DFT-r2SCAN predicts that Si-site Ga in Al4 Pt1 Si1 (P4/mmm, #123) (site fraction 1/4) has an a-axis lattice constant of 4.232 angstrom, a lattice parameter c of 5.845 angstrom, a mean dopant-site bond length (CN = 8) of 2.611 angstrom and a relative change in mean atomic volume of 0.375 %.